Simulation summary

Pb7S5Se2 (P-1) by r²SCAN → lattice constant a 4.267 Å, unit-cell parameter b 9.544 Å, length of lattice vector c 10.45 Å
Ni₃MnMg₂ (P6₃/mmc), (101̄0) face, slab thickness = 8.4 Å by r²SCAN → N(E) within ~0.2 eV of EF 0.558 states/eV per atom, electron spin polarization in an energy window around EF -23.22 %, max. atomic spin moment ms 3.573 Bohr magnetons
OsMgO₄, (010)-oriented film, ~13 Å thick ({110} of the parent tetragonal lattice), outermost O replaced by Se by TASK → magnetization M 0.15 μB/atom
PbSi₂Ge₂O₉ (Ama2) by MACE-MPA-0 (machine-learned potential) (remark: doubtful: the cell and its end members may not have kept one structure) → alloy formation enthalpy from the P6̄c2 parent compounds PbSi₄O₉ and PbGe₄O₉ 25.99 meV per atom